BaMnAs2O8 (C2/m, no. 12), (100)-oriented surface, t_film = 8.1 Å; r2SCAN+rVV10 (remark: not the ground state); surface energy: 1.54 J/m²
Ti4GaC2As (P-6m2, no. 187), (11-20)-oriented surface, t_film = 7.7 Å; DFT (r2SCAN); surface energy: 2.19 J/m²